Ir(111) slab with a NH3 adsorbate layer, cell cross-section 1.03 nm^2 / RPBE//rev-vdW-DF2 / adsorption energy per adsorbate averaged over the adlayer, 7.8 per square nanometre, negative if bound: 0.05 eV
C2H4 adlayer on the Si-terminated IrSi(011) surface (axes b < a < c), cell cross-section 1.57 nm^2 / RPBE//rev-vdW-DF2 (remark: not checked against measurements; a forced packing, past saturation) / adsorption energy per adsorbate averaged over the adlayer, 6.4 per square nanometre, negative if bound: 0.07 eV / adsorption energy per adsorbate averaged over the adlayer, 7.6 per square nanometre, negative if bound: 0.79 eV
Si-terminated HfSi(210) (unit cell with b < c < a) with an adsorbed layer of NH3, cell cross-section 1.07 nm^2 / RPBE//rev-vdW-DF2 (remark: not checked against measurements) / adsorption energy per adsorbate averaged over the adlayer, 0.9 per square nanometre, negative if bound: -0.89 eV / adsorption energy per adsorbate averaged over the adlayer, 1.9 per square nanometre, negative if bound: -0.83 eV / adsorption energy per adsorbate averaged over the adlayer, 2.8 per square nanometre, negative if bound: -0.76 eV / adsorption energy per adsorbate averaged over the adlayer, 3.7 per square nanometre, negative if bound: -0.71 eV / adsorption energy per adsorbate averaged over the adlayer, 4.7 per square nanometre, negative if bound: -0.52 eV / adsorption energy per adsorbate averaged over the adlayer, 5.6 per square nanometre, negative if bound: -0.40 eV
an adlayer of C6H6 on Ru(0001), 1.02 nm² cell / RPBE//rev-vdW-DF2 (remark: not checked against measurements) / adsorption energy per adsorbate averaged over the adlayer, 1.0 per square nanometre, negative if bound: -0.64 eV / adsorption energy per adsorbate averaged over the adlayer, 2.0 per square nanometre, negative if bound: -0.37 eV / adsorption energy per adsorbate averaged over the adlayer, 2.9 per square nanometre, negative if bound: 0.19 eV